First-principles data

Crystal; Space group; System; Functional; Frequency of the lowest Γ-point optical mode (negative values denote imaginary frequencies) [1/cm]
La2Rh; Fm-3m, no. 225; -; optB88-vdW; 98.97
ordered InBr2I0.5Cl0.5; Cm, no. 8; fixed Sc2Br4ICl cell; rVV10; 48.20